Computed values

Compound, Space group, Functional, Remark, Mean electronic relative permittivity, Long-wavelength refractive index (mean over directions)
CaYAgTe3, Cmcm, r²SCAN, doubtful, 8.448, 2.907
Li2HgSiTe4, I-42m, GGA-PBEsol, doubtful, 8.950, 2.992
Cs2Na2TiTe4, C222, GGA-PBEsol, doubtful, 4.736, 2.176
BaGa2SiSe6, P1, r²SCAN, -, 6.055, 2.461